Calculated properties

- cleavage of hydrogen from surface-bound CH₃CH₂CH₂C, with CH₃CH₂CHC and H both staying adsorbed, on RuAl(100) terminated by aluminum: RPBE//rev-vdW-DF2 forward activation barrier from the adsorbed reactant 0.67 eV
- Na on Ta's site in amorphous Ta75Si25, mean over sites: r²SCAN (remark: not checked against measurements; a learned potential made the glass; only 1 site gave a value; sites were chosen for an easy hop of the host's atom) energy gained on bringing a Ta vacancy from far away to a neighbouring site 0.51 eV, Em (hop into adjacent Ta vacancy) 0.14 eV, activation energy offset from tantalum self-diffusion by vacancy hopping (migration energy difference minus vacancy binding energy) -1.20 eV
- one Ta atom on free-standing single-layer h-BN with an SW (55-77) defect, where it lands from below: r2SCAN+rVV10 (remark: the atom heals the defect) Bader charge on the Ta atom 0.76 e, site-projected moment of Ta (Hirshfeld scheme) 2.56 μ_B, total magnetization 3 μ_B, minimum Ta–N distance 2.19 angstrom, minimum Ta–B distance 2.25 angstrom
- amorphous mixed oxide of indium, gallium and zinc in the atomic proportions 1:3:6, O atom (bonded to 1 Ga and 3 Zn at 1.93 to 2.09 Å), defect-free, quenched sample 1: LAK on r2SCAN geometries (remark: such values missed their lab check; a learned potential made the glass; the sign means little, as η is near 1) nuclear quadrupole coupling constant C_Q of ¹⁷O -1.28 MHz
- Cu in place of one Al atom 4.0 Å below the Al-terminated Al3Ta(110) surface: rev-vdW-DF2 (remark: this method missed its lab check on pure metals) formation energy of substitutional Cu on the Al site (referenced to the elemental solids) 0.63 eV
- gas-phase silylation Ni(CH2CHCH2)Cp + SiH4 → Ni(SiH3)Cp + CH3CHCH2: ωB97M-V//ωB97X-D3(BJ) (remark: not checked against measurements; part of the path wasn't followed, so the barrier may be higher) activation enthalpy ΔH‡ at 298 K for the singlet pathway from isolated reactants 79.7 kJ mol⁻¹
- unsupported 8-cation-layer HfO₂ (100) slab cleaved from the monoclinic P21/c phase, bare: HSE06 on r2SCAN+rVV10 geometries (remark: not checked against measurements; the k-mesh can miss a band edge) VBM depth below the mean vacuum level of the two faces 8.27 eV, χ (mean of both faces) 3.02 eV, theoretical band-gap energy (counting any surface states) 5.26 eV
- HCO(ads) → CO(ads) + H(ads) on CoAl(110): non-spin-polarized r2SCAN+rVV10//rev-vdW-DF2 (remark: the same calculation in rev-vdW-DF2 missed its lab check; these minima needn't be the lowest) intrinsic forward barrier from the minimum immediately before the transition state 0.781 eV, activation energy for the back reaction from the local minimum just after the saddle point 1.647 eV